DFT results

formula, space group, theory, ΔHf [eV/atom]
Ca2Sn2S3I2, "P-3m1, trigonal", rev-vdW-DF2, -1.25
BaPd2Cd3, "P6/mmm, hexagonal", DFT (r2SCAN), -0.51